Crystal & Space group & System & Theory & Calculated energy gap [eV] \\
\hline
Mg$_2$Co$_3$Ga & P6$_3$/mmc, #194 & (10-10) facet, 12.6 Å thick layer & PBEsol & 0.00 \\
Sr$_2$CN$_2$F$_2$ & P-3m1, #164 & (11-20) facet, 10.0 Å thick layer & HSE06 & 3.72 \\